Simulation summary

## BeHgGeTe4 in I-4, No. 82
PET-MAD-S 1.6 (machine-learned potential) results
volume: 30.5 Å³ per atom

## InAlS3 in Cc
r²SCAN+SOC results
volume: 24.4 Å³ per atom